First-principles data

Formula & Space group & Method & Heat of formation [eV/atom] \\
\hline
Sr$_{6}$Te$_{5}$ & C2/m & r2SCAN+rVV10 & -1.80 \\
LiGaGe-type lithium zinc antimonide & - & r2SCAN meta-GGA & -0.45 \\